- gamma-CuBr (110) surface (space group F4̄3m), 6.1 Å thick: DFT-PBE electron affinity 4.05 eV
- Zr₂SnPtS₈ (space group C2/m), atomically thin sheet, 1L: PBE0@PBE electron affinity 4.81 eV